compound & system & functional & remark & result \\
\hline
amorphous InGaZnO4 (cooled at 270 K/ps) & O atom (bonded to 2 In and 1 Ga; 1.85 Å from the defect) at an O vacancy holding two H (charge +2; as one H on metal and a hydroxyl; the missing O was bonded to 2 Ga and 1 Zn; nearest metals Ga at 1.8 Å, Zn at 1.9 Å, Ga at 2.4 Å, In at 2.8 Å and Zn at 3.6 Å) & LAK on r2SCAN geometries & such values missed their lab check; a learned potential made the glass; includes a lasting rearrangement of the glass; the sign means little, as η is near 1 & quadrupole coupling C_Q of ¹⁷O -2.28 MHz \\
amorphous mixed oxide of indium, gallium and zinc in the atomic proportions 2:2:1 & O atom (bonded to 1 Ga and 2 Zn at 1.82 to 1.94 Å), melt-quench model no. 7, without defects & r2SCAN & such values missed their lab check; a learned potential made the glass & quadrupole coupling C_Q of ¹⁷O 4.63 MHz; field-gradient asymmetry η 0.73 \\
amorphous In-Ga-Zn oxide (In:Ga:Zn = 2:1:1) & O atom (bonded to 4 In; 3.84 Å from the defect) at interstitial H (charge -1; as H on metal; nearest metals In at 1.8 Å, Ga at 2.4 Å, In at 2.6 Å, In at 3.2 Å and Zn at 3.4 Å) & LAK on r2SCAN geometries & such values missed their lab check; a learned potential made the glass; usually not the lowest form at this charge; includes a lasting rearrangement of the glass; the sign means little, as η is near 1 & quadrupole coupling C_Q of ¹⁷O -2.61 MHz \\
amorphous In-Ga oxide (In:Ga = 1:1) & O atom (bonded to 2 In and 1 Ga at 1.82 to 2.22 Å), defect-free, quenched sample 2 & HSE06 on r2SCAN geometries & such values missed their lab check; a learned potential made the glass & quadrupole coupling C_Q of ¹⁷O 5.12 MHz \\
gallium zinc oxide (amorphous, 1 Ga per 2 Zn) & O atom (bonded to 1 Ga and 2 Zn; to 2 Ga and 2 Zn without the defect; 3.70 Å from the defect) at interstitial H (charge -1; as a hydroxyl; nearest metals Ga at 2.3 Å, Zn at 2.3 Å, Zn at 2.4 Å, Zn at 2.6 Å and Zn at 2.7 Å) & r2SCAN & such values missed their lab check; a learned potential made the glass; metals trap two of the electrons, and in HSE06 such forms are almost never as stable as charge +1; includes a lasting rearrangement of the glass & quadrupole coupling C_Q of ¹⁷O 3.21 MHz; field-gradient asymmetry η 0.84 \\
amorphous Ga2O3 & O atom (bonded to 4 Ga; 3.90 Å from the defect) at interstitial H (charge +1; as a hydroxyl; nearest metals Ga at 2.5 Å, Ga at 2.6 Å, Ga at 2.9 Å, Ga at 3.0 Å and Ga at 3.3 Å) & LAK on r2SCAN geometries & such values missed their lab check; a learned potential made the glass & quadrupole coupling C_Q of ¹⁷O 2.96 MHz \\
amorphous In-Ga-Zn oxide (In:Ga:Zn = 1:3:2) & O atom (bonded to 2 In and 1 Ga; 3.56 Å from the defect) at interstitial H (charge -1; as a hydroxyl; nearest metals Zn at 2.5 Å, In at 2.7 Å, Ga at 2.8 Å, In at 2.8 Å and In at 3.0 Å) & LAK on r2SCAN geometries & such values missed their lab check; a learned potential made the glass; metals trap two of the electrons, and in HSE06 such forms are almost never as stable as charge +1; includes a lasting rearrangement of the glass & quadrupole coupling C_Q of ¹⁷O 5.44 MHz \\
amorphous mixed oxide of indium, gallium and zinc in the atomic proportions 3:1:2 & O atom (bonded to 3 In and 1 Ga at 1.85 to 2.38 Å), melt-quench model no. 6, without defects & r2SCAN with semicore states & such values missed their lab check; a learned potential made the glass & quadrupole coupling C_Q of ¹⁷O 2.95 MHz \\